r2SCAN run on rhombohedral calcium hafnate (CaHfO3) (R-3, no. 148) finished: single-crystal elastic constant C11 = 274 GPa, single-crystal elastic constant C12 = 133 GPa, single-crystal elastic constant C13 = 80.4 GPa, single-crystal elastic constant C33 = 185 GPa, single-crystal elastic constant C44 = 60.5 GPa, single-crystal elastic constant C14 = 8.9 GPa
r2SCAN run on monoclinic NdEr3S6 (P2_1/m, no. 11) finished: single-crystal elastic constant C44 = 41.0 GPa, single-crystal elastic constant C55 = 38.8 GPa, single-crystal elastic constant C66 = 27.7 GPa, single-crystal elastic constant C15 = 0.5 GPa, single-crystal elastic constant C25 = -1.0 GPa, single-crystal elastic constant C35 = -9.6 GPa
r²SCAN+U+rVV10 run on Mn(OH)Cl (Pnma) finished: single-crystal elastic constant C44 = 9.9 GPa, single-crystal elastic constant C55 = 9.7 GPa, single-crystal elastic constant C66 = 20.7 GPa
r2SCAN run on tetragonal Mg4NbRh5 (P4/mmm, no. 123) finished: single-crystal elastic constant C11 = 194 GPa, single-crystal elastic constant C12 = 101 GPa, single-crystal elastic constant C13 = 99.9 GPa, single-crystal elastic constant C33 = 205 GPa, single-crystal elastic constant C44 = 71.2 GPa, single-crystal elastic constant C66 = 85.6 GPa
r2SCAN run on monoclinic Rb2(NH3)2C2 (C2/m, no. 12) finished: single-crystal elastic constant C44 = 8.4 GPa, single-crystal elastic constant C55 = 7.5 GPa, single-crystal elastic constant C66 = 13.9 GPa, single-crystal elastic constant C15 = 3.3 GPa, single-crystal elastic constant C25 = -0.3 GPa, single-crystal elastic constant C35 = 1.2 GPa
r²SCAN+rVV10 run on monoclinic CaSn2GeTe4 (P2/m, no. 10) finished: single-crystal elastic constant C11 = 83.3 GPa, single-crystal elastic constant C12 = 20.0 GPa, single-crystal elastic constant C13 = 36.3 GPa, single-crystal elastic constant C22 = 84.7 GPa, single-crystal elastic constant C23 = 34.6 GPa, single-crystal elastic constant C33 = 71.3 GPa
r2SCAN run on V2Cu3Ga8 (I-43d) finished: single-crystal elastic constant C11 = 174 GPa, single-crystal elastic constant C12 = 78.7 GPa, single-crystal elastic constant C44 = 81.9 GPa
r2SCAN run on cubic CaYPd4 (F-43m, no. 216) finished: single-crystal elastic constant C11 = 156 GPa, single-crystal elastic constant C12 = 98.2 GPa, single-crystal elastic constant C44 = 51.7 GPa
r2SCAN run on tetragonal SmNiB4 (I4/mmm, no. 139) finished: single-crystal elastic constant C11 = 391 GPa, single-crystal elastic constant C12 = 111 GPa, single-crystal elastic constant C13 = 65.7 GPa, single-crystal elastic constant C33 = 485 GPa, single-crystal elastic constant C44 = 136 GPa, single-crystal elastic constant C66 = 159 GPa
r²SCAN+rVV10 run on monoclinic C7H6CuN5 (P2_1, no. 4) finished: single-crystal elastic constant C11 = 38.6 GPa, single-crystal elastic constant C12 = 15.0 GPa, single-crystal elastic constant C13 = 26.5 GPa, single-crystal elastic constant C22 = 58.0 GPa, single-crystal elastic constant C23 = 13.7 GPa, single-crystal elastic constant C33 = 45.9 GPa
r²SCAN+rVV10 run on triclinic AuTeBr8 (P-1, no. 2) finished: single-crystal elastic constant C44 = 8.0 GPa, single-crystal elastic constant C55 = 4.5 GPa, single-crystal elastic constant C66 = 6.8 GPa, single-crystal elastic constant C14 = -1.1 GPa, single-crystal elastic constant C15 = -2.1 GPa, single-crystal elastic constant C16 = -1.0 GPa
r²SCAN+rVV10 run on LaSnTe3 (C2/m) finished: single-crystal elastic constant C11 = 51.5 GPa, single-crystal elastic constant C12 = 24.8 GPa, single-crystal elastic constant C13 = 21.4 GPa, single-crystal elastic constant C22 = 44.7 GPa, single-crystal elastic constant C23 = 25.0 GPa, single-crystal elastic constant C33 = 76.4 GPa